First-principles data

[vdW-DF-cx] Hf4PtCu (P4/mmm): formation energy = -0.46 eV per atom
[hybrid DFT (HSE06)] IrKS2 (P-3m1, #164) (remark: doubtful: it includes the strain energy of another functional's geometry): formation energy = -0.88 eV per atom
[DFT (r2SCAN)] Zr3HfLa4Ge4 (C2/m, #12): formation energy = -0.71 eV per atom
[DFT (r2SCAN)] Sc2InGaN4 (Cmmm): formation energy = -1.07 eV per atom